low-density amorphous InGaZnO₄ (5.53 g/cm³), Ga atom (bonded to 4 O; 3.83 Å from the defect) at an O vacancy holding one H (charge -1; as H on metal; the missing O was bonded to 1 Ga and 2 Zn; nearest metals Zn at 1.2 Å, Zn at 1.8 Å, Ga at 1.9 Å, Zn at 3.3 Å and Ga at 3.8 Å) by HSE06 on r²SCAN geometries (remark: such values missed their lab check; a learned potential made the glass; it may ionize in a larger cell; metals trap two of the electrons, and in HSE06 such forms are almost never as stable as charge +1) → ⁷¹Ga quadrupole coupling constant (C_Q) -11.0 MHz